Formula	System	Method	Remark	PKa at 25 °C
reaction [Sn(C2HO4)(H2O)3]⁺ ⇌ [Sn(C2O4)(H2O)2] + H2O + H⁺ in aqueous solution	ligand, in any protonation state: oxalate	r2SCAN-D4/SMD//B3LYP-D4 with 12 explicit outer waters	the same calculation in ωB97M-V/SMD missed its lab check; the method's mean absolute error on like measurements is 2.6 log units	-2.0